Calculations on Ca$_{2}$In$_{2}$NSr$_{2}$ [I4$_{1}$/amd] with r²SCAN yield an energy below which phonons contribute half of the electrical resistivity at 77 K of 8.8 meV.

Calculations on Ni$_{4}$ScSn [F$\bar{4}$3m] with r²SCAN yield an energy below which phonons contribute half of the electrical resistivity at 77 K of 10 meV.

Calculations on AgLuSn [P$\bar{6}$2m] with r²SCAN yield an energy below which phonons contribute half of the electrical resistivity at 77 K of 9.0 meV.

Calculations on maslovite (BiPtTe) with PBEsol with spin–orbit coupling yield an energy below which phonons contribute half of the electrical resistivity at 77 K of 7.1 meV.

With PBEsol with spin–orbit coupling, we obtain for Li$_{3}$Pb [Fm$\bar{3}$m] an energy below which phonons contribute half of the electrical resistivity at 77 K of 6.2 meV.

With r²SCAN, we obtain for CRh$_{3}$Y [Pm$\bar{3}$m] an energy below which phonons contribute half of the electrical resistivity at 77 K of 15 meV.

With PBEsol with spin–orbit coupling, we obtain for C$_{2}$SbSc$_{4}$Se [P$\bar{6}$m2] an energy below which phonons contribute half of the electrical resistivity at 77 K of 5.8 meV.

Calculations on C$_{2}$TaZr [R$\bar{3}$m] with r²SCAN yield an energy below which phonons contribute half of the electrical resistivity at 77 K of 16 meV.

With r²SCAN, we obtain for Ga$_{4}$RhSr [Pmma] an energy below which phonons contribute half of the electrical resistivity at 77 K of 10 meV.

With r²SCAN, we obtain for YNi2Cu3 [P6/mmm] an energy below which phonons contribute half of the electrical resistivity at 77 K of 15 meV.

With r²SCAN, we obtain for Y3RhZn2 [Cmmm] an energy below which phonons contribute half of the electrical resistivity at 77 K of 9.9 meV.

With r²SCAN, we obtain for Mn5Si3-type Si$_{3}$Y$_{5}$ an energy below which phonons contribute half of the electrical resistivity at 77 K of 10 meV.

Calculations on Bi$_{2}$SrZn [I4/mmm] with PBEsol with spin–orbit coupling yield an energy below which phonons contribute half of the electrical resistivity at 77 K of 6.7 meV.

Calculations on CGaHf$_{2}$ [P6$_{3}$/mmc] with PBEsol with spin–orbit coupling yield an energy below which phonons contribute half of the electrical resistivity at 77 K of 11 meV.

With r²SCAN, we obtain for Ba$_{2}$In$_{4}$PdPt [Amm2] an energy below which phonons contribute half of the electrical resistivity at 77 K of 8.4 meV.

With r²SCAN, we obtain for NdPt5 [P6/mmm] an energy below which phonons contribute half of the electrical resistivity at 77 K of 8.3 meV.